Crystal	Symmetry	Theory	Remark	Result
Zn6SnO8	Fm-3m, cubic	DFT-PBEsol	-	V/N 10.7 Å^3/atom
ordered K0.5Na0.5TaO3	Fm-3m, cubic	LMBJ	doubtful	hole effective mass (harmonic mean over directions) 1.832 m_0
ZnNi2In	P63/mmc	WC	-	DOS near E_F (about ±0.2 eV) 0.569 states/eV per atom
ordered In0.75Al0.25P0.75As0.25	Amm2, orthorhombic	SevenNet-0 (machine-learned potential)	-	ΔH_f -0.31 eV/atom